Computed values

formula; case; theory; remark; result; lab value
La3Sc/ZrO2 stack; -; r2SCAN; a learned potential made the glass; work function of the parted electrode 2.926 eV; -
MoSeS on ZrS2; -; r²SCAN+rVV10 with HSE06 band edges; -; electron barrier from the lower sheet into the upper 0.635 eV; -
GaSb0.8125As0.1875/In0.3125Al0.25Ga0.4375As0.4375Sb0.5625, pseudomorphic on InAs(001); -; HSE06+SOC; -; "electron barrier from the first layer into the second 0.047 eV; hole barrier from the first layer into the second 0.261 eV; theoretical first layer's gap 0.422 eV; theoretical second layer's gap 0.729 eV"; -
cubic TaN(100) on YNi2(100); -; r²SCAN+rVV10; -; "work of separation 2.92 J/m²; shortest distance across 1.99 Å; contact potential -1.16 eV"; -
film of V(110) on HfN(001) (rock salt structure); -; r²SCAN+rVV10; -; "work of separation 3.91 J/m²; work of adhesion (at most twice the metal's surface energy) 3.91 J/m²; contact angle 70 degrees; spacing 2.23 Å"; -
AlAs(110)/BaGeF6(11-20) stack; -; r²SCAN+rVV10 with HSE06 band edges; -; "valence offset (film less substrate) 6.01 eV; conduction offset (film less substrate) -0.57 eV"; -
Hf2La2O7/Si3Ge insulator-semiconductor interface; -; r²SCAN with hybrid band edges; "a learned potential made the glass; this method failed its lab check"; "electron barrier 1.914 eV; hole barrier 2.938 eV"; -
Pm-3m AuZn(100) on Imma SiB3(100); -; r²SCAN+rVV10 with HSE06 band edges; this method failed a lab check: a barrier's change between two metals on one substrate; "electron barrier 1.56 eV; hole barrier 0.63 eV"; -
largely disordered Ni3Hf/Al2O3 stack; -; r2SCAN; a learned potential made the glass; "work function of the parted electrode 3.720 eV; unrelaxed work of separation 3.594 J/m²"; -
P3121 Te(10-10) on Fm-3m HfO2(110); -; r²SCAN+rVV10 with HSE06 band edges; -; "valence offset (film less substrate) 1.92 eV; conduction offset (film less substrate) -3.10 eV"; -
AgAlSe2(101)/CuInSe2(101) stack; -; r²SCAN+rVV10 with dielectric-dependent hybrid r²SCAN band edges; not checked against measurements; "valence offset (film less substrate) -0.98 eV; conduction offset (film less substrate) 1.02 eV"; -
SnS/PtTeS van der Waals heterostructure; -; r²SCAN+rVV10 with HSE06 band edges; unreliable, as it has next to no gap; electron barrier from the lower sheet into the upper 1.582 eV; -
CaO/Si3Ge insulator-semiconductor interface; -; dielectric-dependent PBE0; "a learned potential made the glass; this method failed its lab check"; theoretical insulator gap 4.768 eV; -
interstitial F at the In0.5Ga0.5P/GaAs(001) interface; 1.56×10¹⁴ cm⁻²; r2SCAN; -; "segregation energy (from the interior of GaAs) -0.30 eV; segregation energy (from the interior of In0.5Ga0.5P) -0.24 eV; partition energy (inside In0.5Ga0.5P less inside GaAs) -0.07 eV"; -
SiO2/diamond(111) insulator-semiconductor interface; -; r²SCAN with HSE06 band edges; "a learned potential made the glass; this method missed its lab check"; "hole barrier 2.58 eV; photoemission threshold 3.98 eV"; -
NiSi(001)/Si(001) interface with Pd substituted for Ni; 1.12×10¹⁴ cm⁻²; r2SCAN; "the contact is strongly strained; an idealized interface; this method failed its lab check"; "energy relative to the main interface site (as an interstitial, in the interior of Si) 1.94 eV; energy relative to the main interface site (in place of Si, in the first atomic layer of Si) 0.03 eV; energy relative to the main interface site (in place of Ni, in the third atomic layer of NiSi) 0.15 eV; energy relative to the main interface site (in place of Ni, in the fourth atomic layer of NiSi) 0.00 eV; energy relative to the main interface site (in place of Ni, in the interior of NiSi) 0.35 eV"; -
NdCd(100) on NiO(100); -; r²SCAN+rVV10; this method failed a lab check: work of separation; work of separation 2.65 J/m²; -
InAs/AlSb on InAs(110); -; HSE06+SOC; -; "electron barrier from the first layer into the second 1.339 eV; hole barrier from the first layer into the second -0.277 eV; theoretical first layer's gap 0.300 eV; theoretical second layer's gap 1.362 eV"; the interface of AlSb with InAs: conduction band offset 1.35 eV (AlSb's edge is the higher, InAs Gamma minimum to AlSb X minima), valence band offset 0.13 eV (in size)
Cm ScAl3N4(010) [wurtzite (11-20)] on Cmcm Ta3N5(110); -; r²SCAN+rVV10 with HSE06 band edges; -; "valence offset (film less substrate) -0.37 eV; conduction offset (film less substrate) 2.44 eV"; -
TaIr3/Si(001) interface; -; r²SCAN with HSE06 band edges; this method failed its lab check; "electron barrier 0.49 eV; hole barrier 0.63 eV"; -
InTe(110) on BaSrTi2O6(100) [perovskite (110)]; -; r²SCAN+rVV10; this method failed a lab check: work of separation; work of separation 0.60 J/m²; -
P63/mmc MoS2(0001) on I4/mcm KN3(112); -; r²SCAN+rVV10; -; "work of separation 0.28 J/m²; shortest distance across 3.07 Å; interface dipole 0.27 eV"; -
Nb on ZnO(000-1); -; r²SCAN with HSE06 band edges; this method failed its lab check; "electron barrier -0.24 eV; hole barrier 2.74 eV"; -
Ni2Ge on Ge(110); -; r2SCAN; -; interface energy 0.78 J/m²; -